When the band of the O-H stretch of OH bonded to Hf (the 2nd highest in wavenumber of 3 such; one mode per cell) at the reacting site after the step O-Hf(NEtMe)(OH)2* + H2O → O-Hf(OH)3* + HNEtMe (earlier: Hf(NEtMe)4 binds at O-H and loses NEtMe as HNEtMe, then H2O replaces the grafted group's NEtMe with OH, releasing HNEtMe (twice)) on α-cristobalite SiO2(101) surface with 4.9 single silanol groups per nm² (lateral cell size 1.6 nm²) is calculated with PBEsol (remark: not checked against measurements; the product may have lower forms), the absolute IR intensity A per cell (E-field perpendicular to the surface) is 1.3 km/mol.

We ran r2SCAN+rVV10 on the band of the N-H stretch of hydrogen-bonded NH2 bonded to Si (the higher in wavenumber of 2 such; one mode per cell) at the reacting site before the step N-Hf(NH2)(NMe2)2* + NH3 → N-Hf(NH2)2(NMe2)* + HNMe2 (earlier: Hf(NMe2)4 binds at N-H and loses NMe2 as HNMe2, then NH3 replaces the grafted group's NMe2 with NH2, releasing HNMe2) on β-Si3N4(0001) with 6.0 NH2 and 6.0 NH per nm² (1.5 nm² cell) (remark: not checked against measurements) and found that its absolute IR intensity A per cell (E-field perpendicular to the surface) is 11 km/mol.